DFT results

| Compound | System | Theory | Remark | Infrared intensity (per cell, field normal to the surface) [km/mol] |
|---|---|---|---|---|
| OH-terminated α-cristobalite SiO₂(101) with 4.9 single Si-OH groups per nm² | band of the bend of OH bonded to Si and Zr (one mode per cell) at the reacting site after the step O-SiMe3* + ZrCl4 → O-ZrCl3* + SiMe3Cl (earlier: SiMe3(NMe2) binds at O-H and loses NMe2 as HNMe2), 1.6 nm² supercell | DFT-PBEsol | not checked against measurements; the product may have lower forms | 110 |